Q: What does DFT (LDA) give for the neutral point defect V<sub>Cu</sub> in potassium copper sulfide (KCuS) (space group P6<sub>3</sub>/mmc) (24-atom cell, from the pure elements) (remark: doubtful: it includes the strain energy of another functional's geometry)?
A: The formation energy E<sub>f</sub> is 0.24 eV.

Q: What does DFT-HSE06 give for the neutral point defect V<sub>At</sub> in AgAt (space group F-43m) (32-atom cell, At-rich) (remark: doubtful: it includes the strain energy of another functional's geometry)?
A: The formation energy E<sub>f</sub> is 3.22 eV.

Q: What does DFT-PBEsol give for the neutral point defect Nb<sub>Hf</sub> (site 2 of 3) in hafnium tantalum niobium carbide (Hf<sub>3</sub>Ta<sub>4</sub>NbC<sub>8</sub>) (space group Cm) (48-atom cell, from the pure elements)?
A: The formation energy E<sub>f</sub> is 0.83 eV.

Task: estimate the DFT-HSE06 result for the neutral point defect V<sub>Pd</sub> (site 3 of 5) in MgPd<sub>14</sub>In intermetallic (space group P4/mmm) (32-atom cell, from the pure elements) (remark: doubtful: it includes the strain energy of another functional's geometry).
Answer: formation energy E<sub>f</sub> 1.45 eV

Task: estimate the AM05 result for a neutral La vacancy in CaLa2In9 (space group P4/mmm) (24-atom cell, from the pure elements) (remark: doubtful: it includes the strain energy of another functional's geometry).
Answer: formation energy E<sub>f</sub> 3.04 eV

Q: What does r²SCAN+SOC give for the neutral point defect V<sub>Ta</sub> in TaNb<sub>5</sub>As<sub>2</sub>P<sub>4</sub> (space group P1) (48-atom cell, from the pure elements) (remark: doubtful: it includes the strain energy of another functional's geometry)?
A: The formation energy E<sub>f</sub> is 4.54 eV.

Task: estimate the SevenNet-l3i5 (machine-learned potential) result for the neutral point defect S<sub>Te</sub> in ordered CuS<sub>0.5</sub>Te<sub>0.5</sub> (space group I-42d) (32-atom cell, from the pure elements).
Answer: formation energy E<sub>f</sub> -0.06 eV

Task: estimate the DFT-PBEsol result for the neutral point defect V<sub>Fe</sub> (14-fold site) in Fe<sub>4</sub>CoAl intermetallic (space group P4/mmm) (24-atom cell, from the pure elements).
Answer: formation energy E<sub>f</sub> 1.12 eV

Task: estimate the DFT-HSE06 result for the neutral point defect V<sub>Au</sub> in MgPtPdAu intermetallic (space group Pmmm) (32-atom cell, from the pure elements) (remark: doubtful: it includes the strain energy of another functional's geometry).
Answer: formation energy E<sub>f</sub> 1.74 eV

Task: estimate the DFT-HSE06 result for the neutral point defect V<sub>Zn</sub> in zinc nickel selenide (ZnNi<sub>2</sub>Se<sub>4</sub>) (space group I4<sub>1</sub>/amd) (28-atom cell, from the pure elements) (remark: doubtful: it includes the strain energy of another functional's geometry).
Answer: formation energy E<sub>f</sub> 0.95 eV

Task: estimate the r²SCAN+D3(BJ) result for the neutral point defect Te<sub>Bi</sub> (site 1 of 2) in indium bismuth telluride (InBi<sub>4</sub>Te<sub>7</sub>) (space group P-3m1) (36-atom cell, from the pure elements).
Answer: formation energy E<sub>f</sub> 0.96 eV

Q: What does SevenNet-0 (machine-learned potential) give for the neutral point defect V<sub>Si</sub> (site 3 of 8) in tin silicide (SnSi<sub>2</sub>) (space group Pm) (24-atom cell, Sn-rich)?
A: The formation energy E<sub>f</sub> is 0.95 eV.

Q: What does PET-MAD-S 1.6 (machine-learned potential) give for the neutral point defect V<sub>Sr</sub> in strontium nickel silicide (SrNiSi<sub>2</sub>) (space group R3m) (32-atom cell, from the pure elements)?
A: The formation energy E<sub>f</sub> is 2.55 eV.

Q: What does vdW-DF2 give for the neutral point defect V<sub>Zn</sub> in zinc titanium nitride (ZnTiN<sub>2</sub>) (space group I-42d) (40-atom cell, from the pure elements) (remark: doubtful: it includes the strain energy of another functional's geometry)?
A: The formation energy E<sub>f</sub> is 4.56 eV.

Task: estimate the DFT-r2SCAN result for the neutral point defect V<sub>O</sub> in barium magnesium oxide (Ba<sub>3</sub>MgO) (space group Pm-3m) (40-atom cell, from the pure elements) (remark: doubtful: it includes the strain energy of another functional's geometry).
Answer: formation energy E<sub>f</sub> 6.52 eV

Q: What does PET-OMat-S (machine-learned potential) give for the neutral point defect V<sub>Al</sub> (site 2 of 3) in ordered In<sub>0.4</sub>Al<sub>0.6</sub>N (space group R3m) (40-atom cell, from the pure elements)?
A: The formation energy E<sub>f</sub> is 8.47 eV.

Task: estimate the AM05 result for the neutral point defect V<sub>Ga</sub> (site 2 of 4) in Ga<sub>6</sub>AsSb<sub>5</sub> (space group R3) (24-atom cell, from the pure elements) (remark: doubtful: it includes the strain energy of another functional's geometry).
Answer: formation energy E<sub>f</sub> 1.79 eV

Task: estimate the r²SCAN+rVV10 result for the neutral point defect V<sub>Sb</sub> (site 3 of 4) in SnGeSb<sub>4</sub>Te<sub>8</sub> (space group Pm) (28-atom cell, from the pure elements).
Answer: formation energy E<sub>f</sub> 0.96 eV

Q: What does DFT-HSE06 give for the neutral point defect V<sub>Ca</sub> (site 1 of 2) in calcium palladium arsenide (Ca<sub>3</sub>Pd<sub>2</sub>As<sub>4</sub>) (space group C2/m) (36-atom cell, from the pure elements) (remark: doubtful: it includes the strain energy of another functional's geometry)?
A: The formation energy E<sub>f</sub> is 3.71 eV.

Task: estimate the r²SCAN+rVV10 result for the neutral point defect V<sub>Ni</sub> in palladium nickel selenide (Pd<sub>2</sub>NiSe<sub>4</sub>) (space group Imma) (28-atom cell, from the pure elements).
Answer: formation energy E<sub>f</sub> 2.06 eV

Q: What does DFT-r2SCAN give for the neutral point defect V<sub>Ti</sub> in titanium molybdenum silicide (Ti<sub>4</sub>MoSi<sub>3</sub>) (space group Cmmm) (32-atom cell, from the pure elements)?
A: The formation energy E<sub>f</sub> is 1.60 eV.

Task: estimate the PET-MAD-S 1.6 (machine-learned potential) result for the neutral point defect F<sub>i</sub> in titanium molybdenum telluride (TiMo<sub>3</sub>Te<sub>8</sub>) (space group Pmm2) (24-atom cell, from the pure elements) (remark: doubtful: it includes the strain energy of another functional's geometry).
Answer: formation energy E<sub>f</sub> -1.77 eV

Q: What does DFT-HSE06 give for the neutral point defect V<sub>Se</sub> (next to 4 Zn) in Hg<sub>3</sub>Zn<sub>5</sub>S<sub>5</sub>Se<sub>3</sub> (space group P3m1) (48-atom cell, from the pure elements) (remark: doubtful: it includes the strain energy of another functional's geometry)?
A: The formation energy E<sub>f</sub> is 3.85 eV.

Q: What does DFT-PBEsol give for a neutral As vacancy (site 3 of 4) in Al4B3P3As4 (space group R3m) (56-atom cell, from the pure elements)?
A: The formation energy E<sub>f</sub> is 2.14 eV.